[r2SCAN+rVV10] tetragonal RhTiZr (space group I4mm): mean atomic volume = 17.1 A^3/atom
[PBEsol] hexagonal Mg2CaSi3 (space group P6/mmm): mean atomic volume = 19.5 A^3/atom
[vdW-DF-cx] tetragonal BiSb (space group I4mm): mean atomic volume = 30.9 A^3/atom
[r2SCAN+rVV10] tetragonal TiThBr4Cl4 (space group I-4): mean atomic volume = 31.1 A^3/atom